DFT-PBEsol run on CuGeO3, neutral O vacancy (V(O)) (site 2 of 3) in a sheet, 30-site supercell (remark: not the ground state; doubtful) finished: IP = 6.4 eV
HISS run on ZnCdMg2Se4 (I-42m), (100) facet, 11.8 Å slab finished: IP = 7.0 eV
PBEsol+U run on akimotoite (MgSiO3) (R-3), Fe incorporated on the Si sublattice (Fe(Si)), with 25% iron finished: theoretical largest spacing between adjacent energy levels near the Fermi level = 1.460 eV, theoretical HOMO-LUMO energy gap ΔE_HL = 0.000 eV; vs experiment: undoped MgSiO3 (enstatite, Pbca): band gap = 8.8 eV (300 K, normal-incidence specular reflectance)
DFT-r2SCAN run on InCaAs (P4/nmm) finished: formation energy = -0.9 eV per atom
DFT-r2SCAN run on Ga2Te3 (I4_1md), P incorporated on the Te sublattice (P(Te)) (2-fold site), site fraction 1/18 finished: net μ_spin per cell = 1 μB, largest on-site spin moment = 0.460 μB
DFT-PBEsol run on BaCa3Sr4Cd8 (R3m) finished: C44 = 10.70 GPa, highest zone-center phonon frequency of the computed cell = 158.7 cm^-1, Poisson's ratio (Voigt–Reuss–Hill average) = 0.281, v_L (polycrystal) = 2.679 km/s, transverse elastic wave velocity in the polycrystal = 1.480 km/s, Debye temperature (elastic) = 150.8 K
DFT-HSE06 run on GaCsSe2 (C2), neutral Se vacancy (V(Se)) (4-fold site), 32-atom supercell, referenced to the pure elements (remark: doubtful: it includes the strain energy of another functional's geometry) finished: defect formation enthalpy ΔH_f = 2.5 eV
EV93 run on tetragonal Fe2B (I4/mcm), Ag incorporated on the Fe sublattice (Ag(Fe)), site fraction 1/16 finished: average DOS within approximately ±0.4 eV of the Fermi level = 0.598 states/eV per atom, spin polarization around the Fermi energy = -33.68 %, net μ_spin per cell = 32.12 μB, largest on-site spin moment = 2.344 μB
HISS run on NpSb (Fm-3m) finished: total magnetic moment per atom = 1.9 Bohr magnetons per atom
r2SCAN+D3(BJ)+SOC run on RhLaSi (P2_13) finished: formation energy = -1.1 eV per atom
HISS run on NiFe2Mn (P4mm), (110) facet, 5.2 Å slab finished: theoretical E_gap = 0.0 eV
DFT-HSE06 run on low-temperature orthorhombic CuLa2O4, K incorporated on the La sublattice (K(La)), site fraction 1/8 finished: substitutional energy = 6.0 eV
TM run on HfLaGe3 (P6_3/mmc), neutral interstitial He atom (He(i)), 30-site supercell finished: average DOS within approximately ±0.4 eV of the Fermi level = 0.263 states/eV per atom
HSE12s run on SnCuSbSe3 (P2_1/m) finished: theoretical minimum direct band gap = 0.797 eV
PET-MAD-S 1.6 (machine-learned potential) run on RbCsH2Cl4 (I422), (100) facet, 10.7 Å slab finished: surface energy = 0.1 J/m²
r2SCAN+SOC run on AuPd2 (I4/mmm), neutral Pd vacancy (V(Pd)), supercell of 27 atoms, under palladium-rich conditions finished: defect formation enthalpy ΔH_f = 1.2 eV
DFT-PBEsol run on Al2Fe6B (P-62m), neutral Al on the Fe site (Al(Fe)) (14-fold site), 27-site supercell finished: average DOS within approximately ±0.4 eV of the Fermi level = 0.761 states/eV per atom, spin polarization around the Fermi energy = -33.57 %, net μ_spin per cell = 32.79 μB, largest on-site spin moment = 2.251 μB
r2SCAN+rVV10 run on rhombohedral perovskite NiLaO3, Li incorporated on the Ni sublattice (Li(Ni)), site fraction 1/8 finished: average DOS within approximately ±0.4 eV of the Fermi level = 0.099 states/eV per atom, spin polarization around the Fermi energy = 69.46 %, net μ_spin per cell = 5 μB, largest on-site spin moment = 1.055 μB
r2SCAN+SOC run on La5Sb3Br (P6_3/mcm), neutral interstitial H atom (H(i)), 36-site supercell finished: average DOS within approximately ±0.4 eV of the Fermi level = 0.686 states/eV per atom
DFT-PBEsol run on Au2NiMg4 (R-3m), (10-10) facet, 6.4 Å slab finished: electron work function = 3.7 eV
DFT-HSE06 run on CrFeSi (F-43m) (remark: doubtful: it includes the strain energy of another functional's geometry) finished: formation energy = 0.6 eV per atom
DFT-HSE06 run on VMnMgP2O8F2 (P-1), neutral O vacancy (Vac(O)) (site 4 of 4), 30-atom supercell, referenced to the pure elements (remark: doubtful: it includes the strain energy of another functional's geometry) finished: defect formation enthalpy ΔH_f = 4.5 eV
HSEsol run on InZn4Ag (F-43m), Ga incorporated on the Zn sublattice (Ga(Zn)), site fraction 1/16 (remark: doubtful) finished: average DOS within approximately ±0.4 eV of the Fermi level = 0.260 states/eV per atom
r2SCAN+SOC run on La2Pd4AuSb3 (C222) finished: average DOS within approximately ±0.4 eV of the Fermi level = 0.424 states/eV per atom